DFT results

CsCl-type CoAl (110), 12.1 Å slab; LDA; density of states within about 0.2 eV of the Fermi energy: 0.558 states/eV per atom
ordered Sc0.5Ga0.5N (11-20) (P3m1), 10.1 Å slab; PET-OMAD-S+D3(BJ) (machine-learned potential); γ_surf: 1.82 J m⁻²
SrCdSbF (P4/nmm); PBEsol; heat of formation: -1.77 eV atom⁻¹
ordered Hf0.5Zr0.5O2 (Pmmm); PBEsol; heat of formation: -3.56 eV atom⁻¹
ordered Hf2Si2PI0.5Cl0.5 (I4mm); PET-OMat-S (machine-learned potential); volume: 18.2 Å³/atom
Sr2TiRuO6 (P4/mmm), Ba dopant on a Sr site, 1 out of 8; PBE; energy of substitution: 0.37 eV
C54 TiSi2 (100), 3.6 Å slab; PET-OMat-S (machine-learned potential); γ_surf: 1.88 J m⁻²
MgS (10-10) (P63mc), 6.9 Å slab; SevenNet-0 (machine-learned potential); γ_surf: 0.59 J m⁻²
TaMoN2 (Pmm2), neutral vacant Mo site, simulation box of 32 atoms; PBE; density of states within about 0.4 eV of the Fermi energy: 0.270 states/eV per atom
PdNiGe2 (100) (Pmn21), 7.1 Å slab; r²SCAN; calculated band gap: 0.00 eV
Pt2Al3 (10-10) (P-3m1), 14.6 Å slab; PBEsol; calculated band gap: 0.00 eV
InGaNAs (11-20) (R3m), 7.1 Å slab; LDA; electron affinity: 4.54 eV
rock-salt HfC, B dopant on a C site, 1 out of 16; PBE (remark: doubtful: it includes the strain energy of another functional's geometry); energy of substitution: 1.27 eV
In2TeSe, (110) film, about 9 Å thick ({100} on the underlying cubic axes), with Sc for the outermost In; PBE (remark: doubtful: the k-mesh, or the interpolation on it, may be too coarse); work function: 3.96 eV
Ta2Si (101) (I4/mcm), 7.7 Å slab; PBE (remark: doubtful: it includes the strain energy of another functional's geometry); γ_surf: 2.61 J m⁻²
NiCdZnSn (P3m1); PBEsol; volume: 18.6 Å³/atom
Ba2SrSi6 (P-1), neutral Sr self-interstitial, 36-atom supercell, elemental reference states; PBE (remark: doubtful: it includes the strain energy of another functional's geometry); formation enthalpy: 4.49 eV
Ti3MoSi4 (Pmmm), neutral Mo-on-Ti antisite (site 3 of 3), biaxially strained by -1.5% in the (010) plane (ordered-cell indices), supercell of 32 atoms, chemical potentials of the pure elements; PBEsol; formation enthalpy: 1.26 eV
CoCu (11-20) (P-6m2), 4.9 Å slab; PBE; density of states within about 0.2 eV of the Fermi energy: 1.093 states/eV per atom; largest local spin magnetic moment μ_spin: 1.843 Bohr magnetons
ordered Sn0.5Si0.5STe (Pm), atomically thin sheet, 3-layer; PBE+D3(BJ); average nearest-neighbour interatomic distance: 2.514 Å; thickness d from the bottommost to the topmost atom: 15.83 Å; mean interlayer distance: 6.290 Å
La2LuScO6 (P3m1); r²SCAN (remark: doubtful: the cell and its end members may not have kept one structure); mixing energy relative to LaLuO3 and LaScO3 in the P3m1 structure: 4.140 meV/atom
strontiofluorite (SrF2), (111) surface plane, 13.3 Å slab; HSE06@PBE; electron affinity: 1.04 eV
Cs3RbF4 (Pm-3m), K substituting for Rb, 1 in 4; PET-OMAD-S+D3(BJ) (machine-learned potential); energy of substitution: 0.08 eV
Ga3Sb2P (Imm2); r²SCAN; cell parameter a: 4.175 Å; unit cell dimension b: 12.52 Å; unit-cell edge length c: 5.896 Å